{"formula": "NiCo6Al", "sg": "No. 123", "xc": "GGA-PBEsol", "volume per atom [Å³/atom]": 10.6}